DFT results

NaFeMo2O8 in C2/c by r²SCAN+U → current spin polarization P (maximized over direction) 0.0 %, largest altermagnetic splitting between spin-up and spin-down bands 0.00 eV, mean altermagnetic band splitting 0.000 eV, E(lowest non-altermagnetic order) − E(lowest altermagnetic order) -3.1 meV per magnetic atom
double perovskite Ba2YOsO6 by r²SCAN → current spin polarization P (maximized over direction) 0.0 %, largest altermagnetic splitting between spin-up and spin-down bands 0.00 eV, mean altermagnetic band splitting 0.000 eV
Cs3MnH5 in I4/mcm by r²SCAN → current spin polarization P (maximized over direction) 0.0 %, largest altermagnetic splitting between spin-up and spin-down bands 0.00 eV, mean altermagnetic band splitting 0.000 eV
NaCr2O5 in C2/c by r²SCAN+U → current spin polarization P (maximized over direction) 0.0 %, largest altermagnetic splitting between spin-up and spin-down bands 0.00 eV, mean altermagnetic band splitting 0.000 eV, E(lowest non-altermagnetic order) − E(lowest altermagnetic order) -162.4 meV per magnetic atom
ScCo2 in Fd-3m by r²SCAN → current spin polarization P (maximized over direction) 0.0 %, largest altermagnetic splitting between spin-up and spin-down bands 0.00 eV, mean altermagnetic band splitting 0.000 eV, E(lowest non-altermagnetic order) − E(lowest altermagnetic order) -180.9 meV per magnetic atom
LiNiF4 in I41md by r²SCAN+U → current spin polarization P (maximized over direction) 0.0 %, largest altermagnetic splitting between spin-up and spin-down bands 0.00 eV, mean altermagnetic band splitting 0.000 eV, E(lowest non-altermagnetic order) − E(lowest altermagnetic order) -21.1 meV per magnetic atom
TlBa2RuO6 in C2/m by r²SCAN → current spin polarization P (maximized over direction) 0.0 %, largest altermagnetic splitting between spin-up and spin-down bands 0.00 eV, mean altermagnetic band splitting 0.000 eV
Fe2O(AsO4) in I41/amd by r²SCAN → current spin polarization P (maximized over direction) 85 %, largest altermagnetic splitting between spin-up and spin-down bands 0.67 eV, mean altermagnetic band splitting 0.179 eV, E(lowest non-altermagnetic order) − E(lowest altermagnetic order) 50.2 meV per magnetic atom